Q: What does GGA-PBEsol give for the band of the Ga-O stretch of OH bonded to Ga (one mode per cell) at the reacting site after the step O-H* + Si(OEt)4 → O-Si(OEt)3* + EtOH on amorphous InGaZnO4 surface carrying 6.9 × 10¹⁴ OH/cm² (1.2 nm² cell) (remark: one small patch, and a learned potential made the glass; the product may have lower forms)?
A: The d_avg of the bonds involved in the stretching mode is 1.780 angstrom.

Q: What does GGA-PBEsol give for the band of the antisymmetric Si-O stretch of O bonded to two Si (the lower in wavenumber of 2 such; one mode per cell) at the reacting site after the step O-H* + O-SiMe2(NMe2)* → (O)2SiMe2* + HNMe2 (earlier: SiMe2(NMe2)2 binds at O-H and loses NMe2 as HNMe2) on amorphous SiO2 surface carrying 4.1 × 10¹⁴ OH/cm² (1.5 nm² cell) (remark: one small patch, and a learned potential made the glass; the product may have lower forms)?
A: The d_avg of the bonds involved in the stretching mode is 1.662 angstrom.